According to DFT (r2SCAN), oxygen-vacancy–sulfur complex near the interface of an amorphous HfO<sub>2</sub> film on amorphous InGa<sub>3</sub>Zn<sub>2</sub>O<sub>8</sub> (0.2 Å into the amorphous HfO2 from interface 1) (remark: one site in one model; includes a wider rearrangement of the stack; a lower structure may be missing; not checked against measurements) has a detachment energy of sulfur as a free atom, with the charge state staying at +2 of 2.21 eV, a binding energy of S relative to a free S atom (positive if bound), Fermi level at the VBM of amorphous InGa<sub>3</sub>Zn<sub>2</sub>O<sub>8</sub> of 6.09 eV, an energy required to remove the S atom to a free atom, with the Fermi level at midgap of amorphous InGa<sub>3</sub>Zn<sub>2</sub>O<sub>8</sub> of 4.38 eV and a sulfur binding energy (positive when bound, relative to the free atom) for E<sub>F</sub> at the bottom of the conduction band of amorphous InGa<sub>3</sub>Zn<sub>2</sub>O<sub>8</sub> of 2.67 eV.